DFT results

Within a fit to the RPA's screening (on r2SCAN's bands), α-Bi<sub>2</sub>O<sub>3</sub> is found to have a range-separation parameter of the model dielectric function of 1.29 Å⁻¹.
BaAg<sub>2</sub>SnS<sub>4</sub> in I222 was studied in a fit to the RPA's screening (on r2SCAN's bands), where its range-separation parameter of the model dielectric function equals 1.25 Å⁻¹.
Within a fit to the RPA's screening (on r2SCAN's bands), MgSi16O32 in P2/m is found to have a range-separation parameter of the model dielectric function of 1.23 Å⁻¹.
Within a fit to the RPA's screening (on r2SCAN's bands), BaLa<sub>2</sub>MgO<sub>5</sub> in Immm is found to have a range-separation parameter of the model dielectric function of 1.40 Å⁻¹.
Within a fit to the RPA's screening (on r2SCAN's bands), In3GaO6 in Ia-3 is found to have a range-separation parameter of the model dielectric function of 1.41 Å⁻¹.
Within a fit to the RPA's screening (on r2SCAN's bands), Cu<sub>2</sub>AlBSe<sub>4</sub> in I-4 is found to have a range-separation parameter of the model dielectric function of 1.27 Å⁻¹.
Within a fit to the RPA's screening (on r2SCAN's bands), ZnAl<sub>2</sub>GeN<sub>4</sub> in I-42m is found to have a range-separation parameter of the model dielectric function of 1.42 Å⁻¹.
Within a fit to the RPA's screening (on r2SCAN's bands), Bi<sub>2</sub>Sb<sub>2</sub>Te<sub>3</sub>Se<sub>3</sub> in R3m is found to have a range-separation parameter of the model dielectric function of 1.17 Å⁻¹.
LiHg<sub>2</sub>AlSe<sub>4</sub> in I-4 was studied in a fit to the RPA's screening (on r2SCAN's bands), where its range-separation parameter of the model dielectric function equals 1.17 Å⁻¹.
Mg<sub>2</sub>ZnS<sub>3</sub> in Cc was studied in a fit to the RPA's screening (on r2SCAN's bands), where its range-separation parameter of the model dielectric function equals 1.22 Å⁻¹.
Within a fit to the RPA's screening (on r2SCAN's bands), Mg<sub>2</sub>CdZnS<sub>4</sub> in Pmn2<sub>1</sub> is found to have a range-separation parameter of the model dielectric function of 1.23 Å⁻¹.
Within a fit to the RPA's screening (on r2SCAN's bands), Mg<sub>2</sub>HgSe<sub>3</sub> in Cc is found to have a range-separation parameter of the model dielectric function of 1.15 Å⁻¹.
Ag<sub>2</sub>SiS<sub>3</sub> in P2<sub>1</sub>/c was studied in a fit to the RPA's screening (on r2SCAN's bands), where its range-separation parameter of the model dielectric function equals 1.27 Å⁻¹.
Within a fit to the RPA's screening (on r2SCAN's bands), Pb<sub>3</sub>O<sub>4</sub> in P4<sub>2</sub>/mbc is found to have a range-separation parameter of the model dielectric function of 1.23 Å⁻¹.
Within a fit to the RPA's screening (on r2SCAN's bands), SrGa<sub>2</sub>As<sub>2</sub> in P2/m is found to have a range-separation parameter of the model dielectric function of 1.20 Å⁻¹.
Within a fit to the RPA's screening (on r2SCAN's bands), K<sub>2</sub>Cd<sub>2</sub>O<sub>3</sub> in P2<sub>1</sub>/c is found to have a range-separation parameter of the model dielectric function of 1.27 Å⁻¹.
Within a fit to the RPA's screening (on r2SCAN's bands), MgSnAsP in I212121 is found to have a range-separation parameter of the model dielectric function of 1.15 Å⁻¹.
Within a fit to the RPA's screening (on r2SCAN's bands), antifluorite Mg<sub>2</sub>Si is found to have a range-separation parameter of the model dielectric function of 1.13 Å⁻¹.
Within a fit to the RPA's screening (on r2SCAN's bands), tetragonal LaVO<sub>4</sub> is found to have a range-separation parameter of the model dielectric function of 1.35 Å⁻¹.
HgSb2O6 in P-31m was studied in a fit to the RPA's screening (on r2SCAN's bands), where its range-separation parameter of the model dielectric function equals 1.40 Å⁻¹.
CdGe<sub>2</sub>O<sub>5</sub> in P-1 was studied in a fit to the RPA's screening (on r2SCAN's bands), where its range-separation parameter of the model dielectric function equals 1.44 Å⁻¹.
Within a fit to the RPA's screening (on r2SCAN's bands), Cu<sub>2</sub>ZnIn<sub>2</sub>S<sub>5</sub> in Cm is found to have a range-separation parameter of the model dielectric function of 1.24 Å⁻¹.
Within a fit to the RPA's screening (on r2SCAN's bands), IrPTe in Pbca is found to have a range-separation parameter of the model dielectric function of 1.38 Å⁻¹.
Sr<sub>2</sub>Nb<sub>2</sub>O<sub>7</sub> in Cmc2<sub>1</sub> was studied in a fit to the RPA's screening (on r2SCAN's bands), where its range-separation parameter of the model dielectric function equals 1.38 Å⁻¹.